Relaxed structures from a DFT study of interstitial C at the threading edge (a-type) dislocation in AlN (P63mc)

They can include metastable forms and reference structures, such as a clean host or a free molecule. Learned potentials proposed many of the starting structures, and made any amorphous part.

The defect in the perfect supercell (Al336CN336, charge +1, net moment 1 μB), relaxed in r2SCAN:
673
Lattice="17.088 -18.8346 0 20.1949 18.8346 0 0 0 9.9566" pbc="T T T"
Al 17.073 -17.031 0.002
Al 15.494 -14.314 0.041
Al 18.682 -14.317 0.029
Al 13.969 -11.64 0.001
Al 17.091 -11.645 0
Al 32.61 -0.906 0
Al 35.721 -0.947 0.027
Al 31.044 1.795 0.001
Al 34.124 1.811 0.04
Al 32.605 4.494 0
N 17.099 -17.047 1.921
N 15.514 -14.335 1.92
N 18.665 -14.336 1.91
N 21.758 -14.35 1.888
N 10.872 -11.658 1.893
N 13.977 -11.652 1.899
N 17.091 -11.659 1.9
N 20.201 -11.655 1.895
N 23.308 -11.659 1.887
N 9.322 -8.969 1.887
N 12.427 -8.965 1.89
N 15.537 -8.967 1.893
N 18.645 -8.967 1.892
N 21.754 -8.967 1.889
N 24.859 -8.969 1.887
N 7.771 -6.281 1.884
N 10.877 -6.277 1.886
N 13.985 -6.277 1.888
N 17.092 -6.277 1.888
N 20.199 -6.278 1.888
N 23.305 -6.278 1.887
N 26.411 -6.279 1.887
N 29.517 -6.28 1.888
N 6.222 -3.593 1.88
N 9.327 -3.589 1.882
N 12.433 -3.587 1.884
N 15.539 -3.587 1.886
N 18.645 -3.587 1.886
N 21.751 -3.588 1.887
N 24.857 -3.588 1.887
N 27.963 -3.59 1.889
N 31.069 -3.591 1.891
N 1.564 -0.929 1.851
N 4.671 -0.902 1.875
N 7.777 -0.899 1.88
N 10.882 -0.897 1.882
N 13.987 -0.897 1.884
N 17.092 -0.897 1.885
N 20.198 -0.897 1.885
N 23.303 -0.897 1.887
N 26.408 -0.898 1.889
N 29.514 -0.899 1.893
N 32.623 -0.9 1.899
N 35.729 -0.923 1.909
N 3.141 1.802 1.851
N 6.232 1.794 1.879
N 9.333 1.794 1.881
N 12.436 1.794 1.883
N 15.54 1.794 1.884
N 18.644 1.794 1.884
N 21.749 1.793 1.885
N 24.853 1.793 1.887
N 27.956 1.794 1.891
N 31.059 1.794 1.899
N 34.152 1.804 1.919
N 7.776 4.485 1.883
N 10.881 4.485 1.883
N 13.986 4.484 1.884
N 17.091 4.484 1.884
N 20.196 4.484 1.885
N 23.302 4.484 1.886
N 26.407 4.484 1.888
N 29.512 4.485 1.893
N 32.617 4.487 1.9
N 9.326 7.175 1.885
N 12.432 7.174 1.884
N 15.538 7.174 1.884
N 18.644 7.174 1.884
N 21.749 7.174 1.885
N 24.855 7.173 1.886
N 27.961 7.174 1.888
N 10.877 9.865 1.886
N 13.983 9.863 1.886
N 17.09 9.864 1.885
N 20.197 9.863 1.885
N 23.304 9.862 1.884
N 26.411 9.862 1.885
N 24.861 12.548 1.882
N 15.536 12.552 1.888
N 18.644 12.553 1.887
N 21.752 12.551 1.883
N 17.087 15.24 1.894
N 20.199 15.241 1.887
N 23.311 15.233 1.879
Al 17.092 -15.207 2.446
Al 1.619 0.86 2.389
Al 35.696 0.874 2.446
Al 13.963 -15.237 2.51
Al 20.215 -15.246 2.483
Al 21.759 -12.552 2.479
Al 12.421 -12.549 2.487
Al 15.53 -12.533 2.497
Al 18.652 -12.539 2.497
Al 10.873 -9.862 2.48
Al 13.979 -9.853 2.483
Al 17.092 -9.856 2.484
Al 20.202 -9.856 2.481
Al 23.308 -9.863 2.477
Al 26.413 -9.866 2.475
Al 9.325 -7.176 2.475
Al 12.43 -7.17 2.477
Al 15.538 -7.169 2.479
Al 18.646 -7.169 2.479
Al 21.753 -7.171 2.477
Al 24.858 -7.175 2.476
Al 27.963 -7.177 2.476
Al 4.674 -4.497 2.47
Al 7.778 -4.489 2.472
Al 10.881 -4.484 2.474
Al 13.987 -4.482 2.475
Al 17.093 -4.481 2.476
Al 20.198 -4.482 2.476
Al 23.303 -4.484 2.477
Al 26.408 -4.487 2.477
Al 29.512 -4.489 2.479
Al 3.128 -1.814 2.462
Al 6.231 -1.802 2.468
Al 9.333 -1.796 2.471
Al 12.437 -1.794 2.473
Al 15.541 -1.793 2.474
Al 18.645 -1.793 2.475
Al 21.749 -1.794 2.476
Al 24.853 -1.795 2.477
Al 27.956 -1.798 2.48
Al 31.061 -1.801 2.483
Al 34.165 -1.811 2.496
Al 4.69 0.89 2.462
Al 7.787 0.894 2.469
Al 10.887 0.896 2.471
Al 13.989 0.897 2.473
Al 17.093 0.897 2.474
Al 20.196 0.897 2.475
Al 23.299 0.896 2.476
Al 26.401 0.895 2.478
Al 29.501 0.893 2.483
Al 32.598 0.89 2.497
Al 6.229 3.588 2.473
Al 9.332 3.588 2.472
Al 12.435 3.587 2.473
Al 15.54 3.587 2.473
Al 18.644 3.587 2.474
Al 21.748 3.586 2.475
Al 24.852 3.586 2.477
Al 27.955 3.587 2.48
Al 31.058 3.59 2.487
Al 7.776 6.28 2.474
Al 10.881 6.278 2.474
Al 13.986 6.277 2.474
Al 17.091 6.277 2.474
Al 20.196 6.276 2.474
Al 23.301 6.276 2.475
Al 26.406 6.277 2.477
Al 29.511 6.28 2.481
Al 12.43 8.967 2.475
Al 15.537 8.966 2.475
Al 18.643 8.965 2.474
Al 21.75 8.965 2.474
Al 24.857 8.965 2.474
Al 27.963 8.967 2.476
Al 13.98 11.654 2.477
Al 17.089 11.653 2.476
Al 20.197 11.653 2.474
Al 23.306 11.652 2.473
Al 26.415 11.653 2.473
Al 15.53 14.34 2.48
Al 18.643 14.34 2.478
Al 21.755 14.338 2.473
Al 20.204 17.025 2.482
N 1.654 0.84 4.249
N 20.197 -15.255 4.387
N 13.98 -15.246 4.407
N 17.09 -15.243 4.352
N 12.427 -12.555 4.386
N 18.644 -12.557 4.396
N 21.752 -12.558 4.378
N 15.535 -12.547 4.392
N 10.876 -9.865 4.379
N 13.982 -9.858 4.381
N 17.091 -9.862 4.383
N 20.199 -9.863 4.38
N 23.305 -9.866 4.377
N 26.412 -9.867 4.375
N 9.327 -7.177 4.374
N 12.432 -7.172 4.376
N 15.539 -7.172 4.378
N 18.645 -7.173 4.378
N 21.752 -7.174 4.377
N 24.857 -7.176 4.376
N 27.963 -7.177 4.376
N 4.675 -4.497 4.368
N 7.778 -4.49 4.371
N 10.882 -4.485 4.373
N 13.987 -4.483 4.375
N 17.092 -4.483 4.376
N 20.198 -4.484 4.376
N 23.303 -4.485 4.376
N 26.409 -4.486 4.377
N 29.515 -4.487 4.378
N 3.132 -1.816 4.361
N 6.232 -1.803 4.367
N 9.333 -1.797 4.37
N 12.436 -1.794 4.372
N 15.54 -1.794 4.373
N 18.645 -1.794 4.374
N 21.75 -1.794 4.375
N 24.854 -1.795 4.376
N 27.959 -1.797 4.379
N 31.066 -1.797 4.383
N 34.176 -1.795 4.395
N 4.694 0.888 4.361
N 7.787 0.893 4.367
N 10.886 0.895 4.371
N 13.989 0.896 4.372
N 17.092 0.897 4.373
N 20.196 0.896 4.374
N 23.301 0.895 4.375
N 26.404 0.895 4.377
N 29.507 0.894 4.381
N 32.613 0.892 4.391
N 35.724 0.893 4.351
N 6.221 3.587 4.373
N 9.328 3.587 4.372
N 12.433 3.587 4.372
N 15.539 3.587 4.373
N 18.644 3.587 4.373
N 21.749 3.587 4.374
N 24.854 3.586 4.376
N 27.96 3.586 4.38
N 31.066 3.588 4.386
N 7.772 6.278 4.374
N 10.878 6.278 4.373
N 13.985 6.278 4.373
N 17.091 6.278 4.373
N 20.196 6.277 4.374
N 23.303 6.277 4.374
N 26.409 6.277 4.377
N 29.515 6.278 4.38
N 12.43 8.968 4.374
N 15.537 8.968 4.374
N 18.643 8.968 4.374
N 21.75 8.967 4.373
N 24.858 8.966 4.374
N 27.965 8.966 4.376
N 13.982 11.657 4.376
N 17.09 11.658 4.376
N 20.197 11.657 4.374
N 23.306 11.656 4.373
N 26.416 11.653 4.372
N 15.534 14.347 4.379
N 18.645 14.349 4.378
N 21.753 14.346 4.373
N 20.203 17.044 4.386
Al 17.164 -17.087 4.588
Al 1.587 -0.922 4.937
Al 4.685 -0.91 4.949
Al 3.147 1.779 4.937
Al 18.643 -14.353 4.973
Al 15.533 -14.34 4.969
Al 21.762 -14.349 4.966
Al 10.868 -11.655 4.971
Al 20.206 -11.652 4.968
Al 23.311 -11.657 4.965
Al 13.972 -11.646 4.971
Al 17.091 -11.648 4.977
Al 9.321 -8.968 4.966
Al 12.425 -8.961 4.968
Al 15.536 -8.96 4.97
Al 18.647 -8.962 4.969
Al 21.755 -8.964 4.967
Al 24.86 -8.968 4.965
Al 7.773 -6.283 4.962
Al 10.878 -6.276 4.964
Al 13.985 -6.274 4.966
Al 17.092 -6.273 4.967
Al 20.2 -6.274 4.966
Al 23.306 -6.277 4.966
Al 26.41 -6.28 4.965
Al 29.516 -6.283 4.966
Al 6.227 -3.598 4.958
Al 9.331 -3.59 4.961
Al 12.435 -3.586 4.963
Al 15.54 -3.585 4.964
Al 18.646 -3.585 4.965
Al 21.751 -3.586 4.965
Al 24.855 -3.588 4.966
Al 27.96 -3.591 4.967
Al 31.065 -3.595 4.969
Al 7.785 -0.901 4.957
Al 10.886 -0.897 4.961
Al 13.989 -0.896 4.962
Al 17.093 -0.896 4.963
Al 20.197 -0.896 4.964
Al 23.301 -0.897 4.965
Al 26.404 -0.899 4.967
Al 29.507 -0.901 4.97
Al 32.612 -0.905 4.976
Al 35.731 -0.896 4.972
Al 6.244 1.793 4.954
Al 9.339 1.794 4.96
Al 12.439 1.794 4.961
Al 15.541 1.794 4.962
Al 18.644 1.794 4.963
Al 21.748 1.793 4.964
Al 24.85 1.793 4.966
Al 27.951 1.793 4.969
Al 31.05 1.794 4.971
Al 34.164 1.79 4.968
Al 7.78 4.487 4.962
Al 10.883 4.485 4.962
Al 13.987 4.484 4.962
Al 17.092 4.484 4.963
Al 20.196 4.483 4.963
Al 23.3 4.483 4.965
Al 26.403 4.484 4.967
Al 29.506 4.486 4.971
Al 32.61 4.491 4.983
Al 9.328 7.176 4.963
Al 12.433 7.174 4.963
Al 15.538 7.173 4.963
Al 18.643 7.173 4.963
Al 21.749 7.172 4.963
Al 24.854 7.173 4.965
Al 27.959 7.175 4.967
Al 10.877 9.864 4.964
Al 13.983 9.862 4.964
Al 17.09 9.861 4.964
Al 20.197 9.86 4.963
Al 23.304 9.86 4.963
Al 26.411 9.86 4.964
Al 15.534 12.549 4.966
Al 18.644 12.549 4.965
Al 21.752 12.547 4.962
Al 24.864 12.544 4.96
Al 17.087 15.234 4.968
Al 20.2 15.236 4.966
Al 23.318 15.224 4.954
N 17.521 -17.299 6.447
N 15.486 -14.272 6.875
N 18.64 -14.326 6.886
N 21.754 -14.348 6.866
N 10.866 -11.654 6.87
N 23.31 -11.658 6.865
N 13.955 -11.627 6.87
N 17.089 -11.648 6.881
N 20.212 -11.645 6.867
N 9.32 -8.968 6.865
N 12.421 -8.957 6.867
N 15.535 -8.963 6.871
N 18.647 -8.964 6.87
N 21.756 -8.964 6.866
N 24.86 -8.969 6.865
N 7.772 -6.282 6.862
N 10.875 -6.275 6.864
N 13.984 -6.275 6.866
N 17.092 -6.276 6.867
N 20.2 -6.276 6.866
N 23.306 -6.277 6.865
N 26.411 -6.28 6.865
N 29.517 -6.282 6.866
N 6.224 -3.597 6.859
N 9.328 -3.589 6.861
N 12.433 -3.587 6.863
N 15.539 -3.587 6.864
N 18.645 -3.587 6.864
N 21.751 -3.587 6.865
N 24.857 -3.588 6.865
N 27.962 -3.59 6.867
N 31.067 -3.594 6.87
N 1.605 -0.967 6.852
N 4.684 -0.909 6.854
N 7.783 -0.899 6.858
N 10.884 -0.897 6.86
N 13.988 -0.896 6.862
N 17.093 -0.896 6.863
N 20.197 -0.897 6.864
N 23.302 -0.897 6.865
N 26.406 -0.898 6.867
N 29.509 -0.899 6.871
N 32.611 -0.903 6.88
N 35.707 -0.907 6.886
N 3.195 1.786 6.852
N 6.257 1.798 6.854
N 9.341 1.795 6.859
N 12.438 1.795 6.861
N 15.541 1.794 6.862
N 18.644 1.794 6.863
N 21.748 1.794 6.864
N 24.85 1.794 6.865
N 27.946 1.795 6.868
N 31.026 1.8 6.87
N 34.079 1.797 6.874
N 7.777 4.487 6.862
N 10.882 4.485 6.861
N 13.987 4.485 6.862
N 17.091 4.484 6.862
N 20.196 4.484 6.863
N 23.3 4.484 6.864
N 26.404 4.485 6.866
N 29.505 4.488 6.871
N 32.606 4.494 6.881
N 9.327 7.176 6.863
N 12.432 7.174 6.863
N 15.538 7.174 6.863
N 18.644 7.174 6.863
N 21.749 7.173 6.863
N 24.854 7.173 6.864
N 27.959 7.175 6.866
N 10.878 9.864 6.864
N 13.983 9.862 6.864
N 17.09 9.863 6.864
N 20.197 9.862 6.863
N 23.303 9.861 6.862
N 26.411 9.86 6.863
N 15.534 12.548 6.865
N 21.75 12.549 6.862
N 24.863 12.541 6.86
N 18.644 12.551 6.865
N 17.084 15.226 6.867
N 20.196 15.243 6.865
N 23.32 15.21 6.854
C 16.672 -16.801 7.201
Al 4.681 -4.509 7.449
Al 3.161 -1.856 7.444
Al 6.241 -1.808 7.447
Al 9.337 -1.797 7.449
Al 4.743 0.883 7.443
Al 7.801 0.894 7.449
Al 6.231 3.591 7.449
Al 21.754 14.336 7.449
Al 13.955 -15.232 7.471
Al 20.209 -15.243 7.453
Al 21.762 -12.55 7.457
Al 12.413 -12.543 7.464
Al 15.499 -12.48 7.466
Al 18.667 -12.509 7.462
Al 10.871 -9.859 7.458
Al 23.309 -9.862 7.455
Al 26.414 -9.866 7.454
Al 13.971 -9.838 7.461
Al 17.092 -9.845 7.463
Al 20.206 -9.849 7.459
Al 9.325 -7.175 7.453
Al 12.428 -7.165 7.456
Al 15.538 -7.165 7.457
Al 18.647 -7.167 7.457
Al 21.754 -7.169 7.456
Al 24.858 -7.175 7.455
Al 27.963 -7.178 7.455
Al 7.78 -4.491 7.45
Al 10.882 -4.483 7.452
Al 13.987 -4.48 7.454
Al 17.093 -4.48 7.455
Al 20.198 -4.481 7.455
Al 23.303 -4.483 7.455
Al 26.407 -4.487 7.455
Al 29.51 -4.491 7.457
Al 12.438 -1.793 7.451
Al 15.541 -1.792 7.452
Al 18.645 -1.792 7.453
Al 21.749 -1.793 7.454
Al 24.852 -1.795 7.455
Al 27.953 -1.799 7.458
Al 31.051 -1.806 7.463
Al 34.147 -1.839 7.461
Al 1.812 0.749 7.48
Al 10.891 0.896 7.45
Al 13.991 0.897 7.451
Al 17.093 0.897 7.452
Al 20.196 0.897 7.453
Al 23.298 0.896 7.454
Al 26.396 0.895 7.457
Al 29.483 0.893 7.462
Al 32.536 0.889 7.466
Al 9.334 3.588 7.45
Al 12.436 3.588 7.451
Al 15.54 3.587 7.452
Al 18.644 3.587 7.452
Al 21.747 3.586 7.453
Al 24.85 3.586 7.455
Al 27.951 3.588 7.458
Al 31.048 3.593 7.464
Al 7.778 6.281 7.453
Al 10.881 6.278 7.452
Al 13.986 6.277 7.452
Al 17.091 6.276 7.452
Al 20.196 6.276 7.452
Al 23.301 6.276 7.453
Al 26.405 6.277 7.455
Al 29.507 6.282 7.459
Al 12.43 8.966 7.453
Al 15.537 8.965 7.453
Al 18.643 8.964 7.453
Al 21.75 8.964 7.452
Al 24.856 8.965 7.453
Al 27.962 8.967 7.455
Al 26.417 11.65 7.452
Al 13.979 11.652 7.455
Al 17.088 11.652 7.454
Al 20.197 11.651 7.453
Al 23.306 11.651 7.451
Al 15.525 14.333 7.458
Al 18.643 14.336 7.457
Al 20.199 17.029 7.452
Al 17.047 -14.927 7.619
Al 35.429 0.775 7.615
N 20.199 -15.239 9.349
N 4.671 -4.492 9.348
N 7.776 -4.488 9.349
N 3.122 -1.803 9.34
N 6.227 -1.8 9.346
N 9.331 -1.796 9.349
N 1.549 0.901 9.332
N 4.677 0.891 9.34
N 7.781 0.894 9.348
N 10.884 0.896 9.35
N 6.221 3.586 9.35
N 9.327 3.587 9.35
N 21.753 14.347 9.35
N 20.191 17.035 9.349
N 13.978 -15.245 9.372
N 12.426 -12.552 9.365
N 21.753 -12.554 9.357
N 15.529 -12.54 9.366
N 18.648 -12.543 9.361
N 10.876 -9.864 9.357
N 13.98 -9.855 9.361
N 17.09 -9.859 9.362
N 20.2 -9.859 9.358
N 23.305 -9.865 9.355
N 26.411 -9.867 9.353
N 9.326 -7.176 9.353
N 12.431 -7.171 9.355
N 15.538 -7.171 9.357
N 18.645 -7.172 9.357
N 21.752 -7.173 9.355
N 24.857 -7.176 9.354
N 27.963 -7.177 9.354
N 10.881 -4.484 9.351
N 13.987 -4.483 9.353
N 17.092 -4.483 9.354
N 20.198 -4.484 9.354
N 23.303 -4.485 9.354
N 26.408 -4.487 9.355
N 29.514 -4.488 9.357
N 12.435 -1.794 9.351
N 15.54 -1.794 9.352
N 18.645 -1.794 9.353
N 21.749 -1.794 9.354
N 24.854 -1.795 9.355
N 27.958 -1.797 9.357
N 31.063 -1.798 9.362
N 34.167 -1.805 9.361
N 13.988 0.897 9.351
N 17.092 0.897 9.352
N 20.196 0.896 9.352
N 23.3 0.896 9.354
N 26.403 0.895 9.357
N 29.504 0.893 9.361
N 32.604 0.894 9.366
N 12.433 3.587 9.351
N 15.539 3.587 9.351
N 18.644 3.587 9.352
N 21.749 3.587 9.353
N 24.854 3.586 9.355
N 27.959 3.586 9.358
N 31.063 3.586 9.365
N 7.772 6.278 9.353
N 10.878 6.277 9.352
N 13.984 6.278 9.351
N 17.09 6.278 9.352
N 20.196 6.277 9.352
N 23.302 6.277 9.353
N 26.409 6.277 9.355
N 29.515 6.278 9.359
N 12.43 8.967 9.353
N 15.536 8.968 9.352
N 18.643 8.968 9.352
N 21.75 8.967 9.352
N 24.858 8.967 9.352
N 27.965 8.967 9.354
N 13.981 11.656 9.354
N 17.089 11.657 9.354
N 20.197 11.657 9.352
N 23.306 11.656 9.351
N 26.415 11.655 9.351
N 15.531 14.344 9.358
N 18.641 14.347 9.357
N 17.088 -15.19 9.465
N 35.681 0.871 9.462
Al 21.766 -14.345 9.943
Al 23.312 -11.655 9.945
Al 9.32 -8.968 9.945
Al 12.424 -8.96 9.948
Al 18.647 -8.96 9.949
Al 21.757 -8.962 9.946
Al 24.861 -8.968 9.944
Al 7.773 -6.282 9.941
Al 10.877 -6.275 9.943
Al 13.984 -6.273 9.945
Al 17.092 -6.273 9.946
Al 20.2 -6.274 9.945
Al 23.306 -6.276 9.944
Al 26.41 -6.28 9.944
Al 29.515 -6.283 9.945
Al 6.226 -3.595 9.938
Al 9.33 -3.589 9.94
Al 12.434 -3.586 9.941
Al 15.54 -3.585 9.943
Al 18.645 -3.585 9.943
Al 21.751 -3.586 9.944
Al 24.855 -3.588 9.944
Al 27.959 -3.591 9.946
Al 31.063 -3.596 9.949
Al 1.559 -0.931 9.926
Al 4.679 -0.906 9.934
Al 7.783 -0.9 9.938
Al 10.885 -0.897 9.939
Al 13.989 -0.896 9.941
Al 17.093 -0.896 9.942
Al 20.197 -0.896 9.943
Al 23.301 -0.897 9.944
Al 26.404 -0.899 9.946
Al 3.141 1.808 9.927
Al 6.236 1.794 9.939
Al 9.336 1.794 9.939
Al 12.438 1.794 9.94
Al 15.541 1.794 9.941
Al 18.644 1.794 9.942
Al 21.747 1.793 9.943
Al 24.85 1.793 9.945
Al 27.949 1.793 9.949
Al 7.78 4.486 9.94
Al 10.883 4.485 9.94
Al 13.987 4.484 9.941
Al 17.091 4.484 9.941
Al 20.196 4.483 9.942
Al 23.3 4.483 9.943
Al 26.403 4.484 9.946
Al 9.328 7.176 9.942
Al 12.432 7.174 9.941
Al 15.538 7.173 9.941
Al 18.643 7.173 9.941
Al 21.749 7.172 9.942
Al 24.854 7.173 9.943
Al 27.958 7.175 9.946
Al 10.877 9.864 9.943
Al 13.983 9.861 9.943
Al 17.09 9.861 9.942
Al 20.197 9.86 9.942
Al 23.304 9.861 9.941
Al 26.41 9.861 9.942
Al 15.533 12.547 9.945
Al 18.643 12.547 9.944
Al 21.752 12.547 9.94
Al 24.862 12.546 9.94
Al 20.199 15.231 9.943
Al 23.313 15.23 9.939
Al 10.867 -11.654 9.95
Al 20.208 -11.645 9.952
Al 15.536 -8.958 9.95
Al 29.505 -0.902 9.95
Al 29.505 4.487 9.95
Al 17.082 15.229 9.952
